Simulation summary

AsIn4N2P in P-42m, #111, P-site S, 1 of 4 replaced; DFT-LDA (remark: doubtful: it includes the strain energy of another functional's geometry); substitutional energy: -1.36 eV